Be₁₃Se₁₅ (Pmmn, #59) | r2SCAN+rVV10 | net spin moment: 0.00 Bohr magnetons per atom
Sc₈InSeS₁₁ (P3̄m1, #164) | DFT-r2SCAN | net spin moment: 0.00 Bohr magnetons per atom
Sr2PtO3 (Ama2) | r2SCAN+rVV10 | net spin moment: 0.00 Bohr magnetons per atom
Cu₁₆CdGa₁₅Se₁₆S₁₅I (P1, #1) | r2SCANh | net spin moment: 0.00 Bohr magnetons per atom
La₇Cu₈RhO₁₆ (C2/m, #12) | r2SCANh | net spin moment: 0.00 Bohr magnetons per atom
CuZn₅S₅Br (Pmc2₁, #26) | r2SCAN+rVV10 | net spin moment: 0.00 Bohr magnetons per atom
MgZnO2 (P4/nmm) | DFT-r2SCAN | net spin moment: 0.00 Bohr magnetons per atom
YSnF7 (P21) | r2SCAN+rVV10 | net spin moment: 0.00 Bohr magnetons per atom